With r2SCAN+rVV10, we obtain for tetragonal barium lead oxide (ε$_{biax}$ = +1% in the (100) plane) a strain energy of 2.052 meV/atom and an average in-plane normal stress (+ tensile, − compressive) of 2.072 GPa.

Calculations on MgGa$_{2}$SiN$_{4}$ in I$\bar{4}$2m, tetragonal ((001) biaxial strain, ε$_{∥}$ = +3%, ε$_{⊥}$ = 0) with r²SCAN yield a strain energy of 24.57 meV/atom and an average in-plane normal stress (+ tensile, − compressive) of 11.50 GPa.

Calculations on rock-salt NaBr in Fm-3m (+1.12% shear strain between [110] and [001]) with r2SCAN+D3(BJ)-ATM yield a strain energy of 0.111 meV/atom and a shear component of the stress tensor of 0.124 GPa.

With GGA-PBEsol, we obtain for wurtzite BeO in P63mc (-0.75% biaxial strain in the (11-20) plane) a strain energy of 1.433 meV/atom and an average in-plane normal stress (+ tensile, − compressive) of -3.771 GPa.

With rigid-ion Morse (force field), we obtain for geikielite (magnesium titanium trioxide) (-3.6% [1$\bar{1}$00] uniaxial strain) a strain energy of 11.82 meV/atom and a uniaxial tensile stress (negative in compression) of -10.12 GPa.

Calculations on ScAlN$_{2}$ in R3m, rhombohedral (ε$_{biax}$ = +3% in the (0001) plane) with r²SCAN yield a strain energy of 22.15 meV/atom and an average in-plane normal stress (+ tensile, − compressive) of 9.227 GPa.

With r2SCAN+D3(BJ), we obtain for 4H-germanium in P6$_{3}$/mmc, hexagonal (-2.4% [11$\bar{2}$0] uniaxial strain) a strain energy of 6.225 meV/atom and a uniaxial tensile stress (negative in compression) of -3.714 GPa.

With GGA-PBEsol, we obtain for Ga3AlPSb3 in Cm (+1% biaxial strain in the (010) plane) a strain energy of 1.981 meV/atom and an average in-plane normal stress (+ tensile, − compressive) of 1.178 GPa.

Calculations on gallium(II) oxide in Imm2, orthorhombic (-1% [010] uniaxial strain) with DFT-LDA yield a strain energy of 0.463 meV/atom and a uniaxial tensile stress (negative in compression) of -1.002 GPa.

With SG4, we obtain for Zn$_{3}$Ga$_{2}$Se$_{6}$ in R3, rhombohedral (-1% [0001] uniaxial strain) a strain energy of 0.735 meV/atom and a uniaxial tensile stress (negative in compression) of -0.942 GPa.

With optB88-vdW, we obtain for LuCuO$_{2}$ in P6$_{3}$/mmc, hexagonal (ε$_{biax}$ = -1.5% in the (10$\bar{1}$0) plane) a strain energy of 5.491 meV/atom and an average in-plane normal stress (+ tensile, − compressive) of -4.199 GPa.

With GGA-PBEsol, we obtain for tetragonal strontium acetylide in I4/mmm, tetragonal (ε$_{biax}$ = +2.4% in the (110) plane) a strain energy of 7.927 meV/atom and an average in-plane normal stress (+ tensile, − compressive) of 3.238 GPa.